Simulation summary

NiSbTe in P3m1, No. 156 by r²SCAN+rVV10 → electronic density of states near the Fermi level (within about 0.2 eV) 0.363 states/eV per atom, average electron speed at the Fermi level 8.207 10⁵ m/s
Ba₂CuAu in P6₃/mmc, No. 194 by vdW-DF3-opt1 → electronic density of states near the Fermi level (within about 0.2 eV) 0.656 states/eV per atom